Computed values

Compound  Symmetry  Case  Functional  Result
Sn14In4Fe14Mn4Sc3  Amm2, #38  -  DFT (r2SCAN)  max. atomic moment 3.39 μB; magnetic polarization J 0.00 T; magnitude of the spin polarisation of the Fermi-level density of states 0.00 %; min(E_non-FM) − E_FM -8 meV per magnetic atom
Zr26Lu6C31  Pm-3m, #221  -  DFT (r2SCAN)  net spin moment 0.01 μB per atom
Ti2ZrSr2O8  P1, #1  -  DFT (r2SCAN)  V/N 12.6 Å3/atom
SnHg2Ag2Zr15  P42/m, #84  (130) facet  r²SCAN+rVV10  specific surface energy 2.09 J/m²